AuGaSe2 [Cc] by HSE → calculated minimum direct energy gap 2.13 eV
K2PbCl4 [Pbam] by HSE → calculated minimum direct energy gap 4.73 eV
CsNa3P4O12·4H2O [Imm2] by HSE → calculated minimum direct energy gap 7.29 eV
Zr3WN6 [Cmc21] by HSE → calculated minimum direct energy gap 2.94 eV
Na2ZrTeO6 [R-3] by HSE → calculated minimum direct energy gap 4.83 eV, theoretical density 5.01 g/cc, decomposition energy ΔEd (compound minus competing phases) -19 meV atom⁻¹
LiH [Fm-3m] by HSE → calculated minimum direct energy gap 3.97 eV
Tb3CuSnS7 [P63] by HSE (remark: 4f levels left out) → calculated minimum direct energy gap 2.56 eV
CaSn(BO3)2 [R-3] by HSE → calculated minimum direct energy gap 6.24 eV
ordered CdTe0.8S0.2 [P3m1] by HSE → calculated minimum direct energy gap 1.04 eV
monoclinic Na3YCl6 [P21/c] by HSE → calculated minimum direct energy gap 6.66 eV, calculated band gap including spin-orbit coupling 6.64 eV
Ag2MnSnS4 [Pmn21] by HSE → calculated minimum direct energy gap 1.71 eV, calculated band gap including spin-orbit coupling 1.71 eV [observed: Ag2MnSnS4 (monoclinic): band gap 2.0 eV]
Ag3SbTe3 [Pnma] by HSE → calculated minimum direct energy gap 1.36 eV